Simulation summary

According to transition-state theory on RPBE//r2SCAN+rVV10, the reaction BCl3(g) + H* → BCl2* + HCl(g) (exchange with a surface group; the two bonds swap partners) at a surface Ge atom on H-passivated Ge(110) (1.36 nm² supercell) (remark: not checked against measurements) has a log10 of the gas-surface reaction rate in s⁻¹ per free site at a reactant gas pressure of 1 Torr and 300 °C of -16.4, a log10 of the gas-surface reaction rate in s⁻¹ per free site at a reactant gas pressure of 1 Torr and 400 °C of -13.6 and a log10 of the gas-surface reaction rate in s⁻¹ per free site at a reactant gas pressure of 1 Torr and 500 °C of -11.5.
According to HSE06 ΔSCF on r2SCAN geometries, an oxygen vacancy defect in zircon (ZrSiO$_4$) (charge 0, atom: Zr with 7 O at 2.11 to 2.28 Å, 2.3 Å from the defect) (remark: such values missed their lab check, which had only other elements) has a Zr 3d binding energy shift with respect to the pristine bulk of -0.53 eV.
At the r2SCAN-D4/SMD//B3LYP-D4 with 12 explicit outer waters level, [CrO$_2$(O$_2$)(H$_2$O)](aq) + H$_2$O$_2$(aq) = [CrO(O$_2$)$_2$(H$_2$O)](aq) + H$_2$O (ligand, in any protonation state: peroxide) (remark: not checked against measurements, and ωB97M-V/SMD's mean absolute error on binding constants is 1.8 log units) shows a base-10 logarithm of the equilibrium constant at 25 °C of 3.3.
At the DFT (LDA) level, Y-doped tetragonal (P42/nmc) HfO$_2$ with Y on 6.25% of cation sites and compensating vacancies on 1.56% of O sites (-1% biaxial strain relative to the polar phase's (001) plane, lowest-energy orientation for this phase, one Hf$_{30}$Y$_2$O$_{63}$ SQS cell) (remark: the same calculation in r2SCAN+rVV10 missed its lab check; functionals disagree widely) shows a mean static dielectric constant at fixed strain of 42.2, a zero-frequency out-of-plane permittivity, strain-clamped, with in-plane fourfold axis of 54.1, a minimum principal static dielectric constant (clamped, constant strain) of 20.6, a middle eigenvalue of the static dielectric tensor at fixed strain of 45.6 and a largest principal static ε$_r$ at constant strain of 60.4.
At the r2SCAN with HSE06 band edges level, a chromium dopant on a zirconium site in HfZrO$_4$ (space group P-1) (chemically ordered alloy) (remark: less sure for a partly filled d or f shell; the host's gap may be too narrow; this method missed its lab check) shows a double donor level (2+/+) above E$_v$ of 0.84 eV, a double donor level (2+/+) below E$_c$ of 4.54 eV, a donor level (+/0) above E$_v$ of 1.22 eV, a donor level (+/0) below E$_c$ of 4.16 eV, an acceptor level (0/-) above E$_v$ of 1.84 eV and an acceptor level (0/-) below E$_c$ of 3.54 eV.
According to CCSD(T)//ωB97X-D3(BJ), the gas-phase dissociative ionization e⁻ + AlMe(OtBu) → AlMe⁺ + OtBu + 2 e⁻ (remark: not checked against measurements) has a thermochemical threshold E$_{th}$(0 K) of 11.32 eV.
At the transition-state theory on r2SCAN+rVV10 level, the reaction N-[C3H7Cl2Si]* + HfCl4 → N-HfCl3* + [C3H7Cl2Si]Cl at a full inhibitor layer of trichloro(propyl)silane (bound by Si(nPr)Cl3 + H* → SiC3H7Cl2* + HCl; 2.6 per nm²) on amorphous Si$_3$N$_4$ surface with 4.3 NH$_2$ nm⁻² and 4.3 NH nm⁻² (supercell area 1.16 nm², p$_{gas}$ = 10 Pa) (remark: not checked against measurements; a higher saddle may lie on the way; its edge-sharing tetrahedra may be unusually reactive; one patch of a glass that a learned potential made; the slab has a lower form; with estimated vibrations) shows a log10 of the frequency factor for reaction of the adsorbed molecule in s⁻¹ at 250 °C of 13.1 and a base-10 logarithm of the unimolecular rate constant from the adsorbed state in s⁻¹ at 250 °C of -16.2.
According to DFT (r2SCAN), C substituting for Si at the Σ9 (221)[1-10] symmetric tilt grain boundary in fluorite CoSi2 (substitutional at the most compressed Si site, one solute per 1.27 nm²) (remark: not checked against measurements) has a segregation energy from substitutional solution in the CoSi$_2$ bulk (negative when the solute is bound) of -1.22 eV.
At the LC-ωPBE-D3(BJ)/SMD//B3LYP-D4 with no outer waters level, the aqueous conversion of [TaF2(OH)4]⁻ (octahedral, singlet) to [TaOF2(OH)2(H2O)]⁻ (octahedral, singlet) (any H2O consumed or released counted as liquid water) (remark: not checked against measurements) shows a standard-state Gibbs free energy change (25 °C) of 2.5 kJ mol⁻¹.
According to harmonic transition-state theory on r2SCAN+rVV10//rev-vdW-DF2, CNH$_2$(a) → CNH(a) + H(a) on the Ru(10-11) facet (remark: the same calculation in rev-vdW-DF2 missed its lab check on barriers) has a log10 of the forward rate coefficient in s⁻¹ at 200 °C of 2.4, a log10 of the forward rate coefficient in s⁻¹ at 300 °C of 4.4, a log10 of the forward rate coefficient in s⁻¹ at 400 °C of 5.8 and a base-10 logarithm of the per-site reverse rate constant in s⁻¹ at 300 °C and unit coverages of 0.6.
At the r2SCAN + SOC level, Y$_3$Ni$_6$Ga$_2$ (space group Im-3m) (at the r2SCAN equilibrium geometry) shows a G/A (ballistic) across (001) of 0.286 ×10¹⁵ S/m², a G/A (ballistic) across (110) of 0.291 ×10¹⁵ S/m² and a G/A (ballistic) across (111) of 0.294 ×10¹⁵ S/m².
According to ωB97M-V/SMD//B3LYP-D4, the second intermediate in the aqueous cleavage of the Ge-O bond of Ge(OH)3-OSi(OH)3 (a cluster model of SiGe's oxide) by HCl (3 further explicit waters, etchant at 1 mol/L, its parts already together, associative path; at this point: adduct) has a Wiberg index of the scissile Ge–O bond to the leaving group of 0.39, an IAO charge on the central Ge atom of 1.61 e, an IAO-derived partial atomic charge on the O being displaced of -0.85 e and a Ge-Cl Wiberg bond order (new bond) of 0.64.